Simulation summary

P4N6O (Pnnm), (010) facet, 6.9 Å thin film; AM05; electron affinity χ 4.12 eV
Ba2CaRuO6 (Fm-3m), (110) facet, 5.9 Å thin film; HISS (remark: not the ground state; doubtful: this k-mesh is coarse for a metal); electron affinity χ 3.32 eV